First-principles data

Crystal & Case & Theory & Remark & log10[k(250 °C)/s⁻¹] for the adsorbed precursor state reacting \\
\hline
bare (110) face of tungsten & reaction Hf(NMe2)4 → Hf(NMe2)3* + NMe2* (Hf(NMe2)4 = tetrakis(dimethylamido)hafnium) at a full inhibitor layer of butylphosphonic acid (bound by BuPO3H2 → PC4H10O3* + ½ H2; 5.4 per nm²), less one molecule per cell,, A = 1.48 nm², P = 10 Pa & transition-state theory on optB88-vdW//r²SCAN+rVV10 & not checked against measurements; from a constrained structure, not a true saddle; the inhibitors move aside, over an unknown barrier; the reference layer relaxed to a lower form; with estimated vibrations & -75.3 \\
bare Ru(0001) & reaction Hf(NMe2)4 → Hf(NMe2)3* + NMe2* (Hf(NMe2)4 = tetrakis(dimethylamido)hafnium) at a full inhibitor layer of butylphosphonic acid (bound by BuPO3H2 → PC4H10O3* + ½ H2; 5.7 per nm²), 1.57 nm² cell, gas at 10 Pa & transition-state theory on optB88-vdW//r²SCAN+rVV10 & not checked against measurements; a structure isn't fully relaxed; a surface atom is drawn up, over an unknown barrier; from a constrained structure, not a true saddle; the reference layer relaxed to a lower form; with estimated vibrations & -48.7 \\
a-SiO2 with an OH site density of 4.1 sites/nm² & reaction Ru(dmbd)(CO)3 → Ru(dmbd)(CO)2* + CO (Ru(dmbd)(CO)3 = tricarbonyl(2,3-dimethylbutadiene)ruthenium) at a full inhibitor layer of butylphosphonic acid (bound by BuPO3H2 + OH* → PC4H10O3* + H2O; 3.4 per nm²), A = 1.45 nm², P = 10 Pa & transition-state theory on rev-vdW-DF2//r²SCAN+rVV10 & not checked against measurements; from a constrained structure, not a true saddle; one patch of a glass that a learned potential made; the slab has a lower form; with estimated vibrations & -38.1 \\
clean TiN(100) & reaction [C5HF6O2]* + Ru(EtCp)2 → EtCp* + [C5HF6O2]Ru(EtCp)* (Ru(EtCp)2 = bis(ethylcyclopentadienyl)ruthenium) at a full inhibitor layer of hexafluoroacetylacetone (enol) (bound by Hhfac → C5HO2F6* + ½ H2; 2.8 per nm²), A = 1.78 nm², P = 10 Pa & transition-state theory on optB88-vdW//r²SCAN+rVV10 & not checked against measurements; from a constrained structure, not a true saddle; its electronic state is in doubt; with estimated vibrations & -69.0 \\
a-Si3N4 with 4.3 NH2/nm² and 4.3 NH/nm² & reaction Mo(CO)6 → Mo(CO)5* + CO at a full inhibitor layer of 1,2,4-triazole (bound by triazole + NH2* → C2H2N3* + NH3; 3.4 per nm²), less one molecule per cell,, A = 1.16 nm², P = 10 Pa & transition-state theory on ωB97M-V//r²SCAN+rVV10 & not checked against measurements; its edge-sharing tetrahedra may be unusually reactive; one patch of a glass that a learned potential made; the slab has a lower form; with estimated vibrations & -2.8 \\
a-Al2O3 with an OH site density of 7.2 sites/nm² & reaction Mo(CO)6 → Mo(CO)5* + CO at a full inhibitor layer of benzenethiol (bound by PhSH + OH* → C6H5S* + H2O; 2.7 per nm²), less one molecule per cell,, A = 1.11 nm², P = 10 Pa & transition-state theory on rev-vdW-DF2//r²SCAN+rVV10 & not checked against measurements; one patch of a glass that a learned potential made; the slab has a lower form; with estimated vibrations & -2.6 \\
amorphous HfO2 with 6.7 OH per nm² & reaction Hf(NMe2)4 → HfC8H24N4(H)* (in which the surface's O-H bond parts, with what it took from the surface in brackets; Hf(NMe2)4 = tetrakis(dimethylamido)hafnium) at a full inhibitor layer of trimethoxy(phenyl)silane (bound by SiPh(OMe)3 + H* → SiC8H11O2* + CH4O; 2.5 per nm²), less one molecule per cell,, 1.19 nm² cell, gas at 10 Pa & transition-state theory on rev-vdW-DF2//r²SCAN+rVV10 & not checked against measurements; one patch of a glass that a learned potential made; the reference layer relaxed to a lower form; with estimated vibrations & 5.0 \\